First-principles data

an extra Ru atom in amorphous GeSe2, charge 0, mean over cells' lowest sites
functional: HSE06 on r2SCAN geometries
remark: not checked against measurements; a learned potential made the glass; the guest binds to a flaw of the glass in some cells
solution energy (against a free Ru atom): -6.00 eV

titanium diboride (P6/mmm), interstitial H, H absorbed from H2 gas into its preferred site, coordinated to 1 B and 3 Ti
functional: PBEsol on rescaled r2SCAN geometries
remark: not checked against measurements
solution energy (without zero-point energy): 1.24 eV
solution energy (with zero-point energy from r2SCAN): 1.36 eV

rhodium aluminide (Pm-3m), interstitial Cl, Cl incorporated from HCl with loss of H2, at its preferred site coordinated to 2 Al and 4 Rh
functional: r²SCAN
remark: not checked against measurements; the small cell strains the interstitial, raising its energy
solution energy (without zero-point energy): 8.19 eV
solution energy (with zero-point energy): 8.21 eV

organosilicate glass (SiCOH) with two methyl groups to three Si (modelled as Si27C18O45H54), one NO molecule, at one cell's lowest site, centred 2.52 Å from the nearest atom of the undisturbed glass, closest contact N to O 2.68 Å
functional: r2SCAN on r2SCAN+rVV10 geometries
remark: not checked against measurements; the glass is a bond-switching model; the search can miss sites where the gas takes an electron or reacts; a structure isn't fully relaxed
solution energy (from the free gas, negative if bound): -0.06 eV

amorphous Al2O3, one N2 molecule, at one cell's lowest site, centred 2.35 Å from the nearest atom of the undisturbed glass, closest contact N to Al 2.20 Å
functional: r2SCAN on r2SCAN+rVV10 geometries
remark: not checked against measurements; a learned potential made the glass; for the intact gas, which may also react with the glass
solution energy (from the free gas, negative if bound): 1.75 eV

TiTaN2 (titanium tantalum nitride) (I41/amd), interstitial Li, alloy with an ordered atomic arrangement
functional: RPBE on r2SCAN geometries
remark: not checked against measurements
solution energy (against bulk Li): 3.79 eV

single Li impurity in phosphosilicate glass at 1 P : 8 Si, defect charge +1, E_F at mid-gap, mean over cells (lowest-energy site in each)
functional: r²SCAN
remark: not checked against measurements; the glass is a bond-switching model
solution energy (against bulk Li): -2.02 eV
solution energy (against a free Li atom): -3.60 eV

tantalum(IV) carbide (Fm-3m), Ni incorporated on the C sublattice
functional: optB86b-vdW on r2SCAN geometries
remark: not checked against measurements
solution energy (against bulk Ni and diamond): 2.31 eV